Calculated properties

compound, symmetry, system, method, remark, engineering shear strain γm corresponding to the stress maximum [%]
tetragonal W5Si3, No. 140, "structure type W5Si3, shear plane (010), shear direction [001], other σij = 0", RPBE, not checked against measurements, 22.8
tetragonal ZrAl3, No. 139, "D0₂₃ structure, (001)[010] shear, all other stresses relaxed", GGA-PBEsol, not checked against measurements, 24.5
hexagonal BeO, No. 186, "WZ, (10-10)[-12-10] shear loading, other σij = 0", RPBE, not checked against measurements, 28
hexagonal MoSi2, No. 180, "C40 crystal, shear plane (0001), shear direction [-12-10], cell otherwise free to relax", GGA-PBEsol, "not checked against measurements; treated as a metal, though r2SCAN gives it a small gap", 19.2